| crystal | method | 5s orbital population per Sn atom (occupied states) | occupied Sn 5s band centre relative to the VBM [eV] | 5p orbital population per Sn atom (occupied states) | occupied Sn 5p band centre relative to the VBM [eV] |
|---|---|---|---|---|---|
| half-Heusler ThPtSn | DFT (r2SCAN) | 1.4 | -7.09 | 2.8 | -2.05 |